With ωB97X-D3(BJ), we obtain for Rh(C2H5)2Cl + Zn(C2H5)2 → Rh(C2H5)3 + Zn(C2H5)Cl (gas-phase ligand exchange) a Rh-C distance (new bond in the first product) of 1.97 Å, a Rh-C Mayer bond order (new bond in the first product) of 1.03, a Hirshfeld charge on the Rh in the first product of 0.34 e, a Zn-Cl distance (new bond in the second product) of 2.11 Å, a Zn-Cl Mayer bond order (new bond in the second product) of 1.02 and a Hirshfeld charge on the Zn in the second product of 0.50 e.
Calculations on the transition state of the gas-phase ligand metathesis of Rh(CH2CHCH2)(CO)2 with SiCl(CH3)3 yielding RhCl(CO)2 and Si(CH2CHCH2)(CH3)3 (elementary reaction 2 of 2 in the spin-singlet route) with ωB97X-D3(BJ) yield a Rh-C distance (bond that the reaction breaks) of 2.33 Å, a Rh-C Mayer bond order (bond that the reaction breaks) of 0.87, a Si-Cl distance (bond that the reaction breaks) of 3.46 Å, a Si-Cl Mayer bond order (bond that the reaction breaks) of 0.00, a Rh-Cl distance (bond that the reaction forms) of 2.35 Å and a Rh-Cl Mayer bond order (bond that the reaction forms) of 0.82.
Calculations on the transition state of the gas-phase protolysis Rh(MeCp)(chd) + PH3 → Rh(PH2)(chd) + MeCpH (singlet path; MeCpH: 1-methylcyclopentadiene, chd: 1,3-cyclohexadiene) with ωB97X-D3(BJ) yield a Rh-C distance (breaking bond) of 2.27 Å, a Rh-C Mayer bond order (breaking bond) of 0.72, a H-P distance (breaking bond) of 1.72 Å, a H-P Mayer bond order (breaking bond) of 0.46, a Rh-P distance (forming bond) of 2.26 Å and a Rh-P Mayer bond order (forming bond) of 0.84.